Computed values

Task: estimate the MS2 result for Na₆OTe₂ [P3̄m1, #164].
Answer: theoretical largest gap near E_F 1.824 eV and theoretical E_gap (HOMO-LUMO) 1.824 eV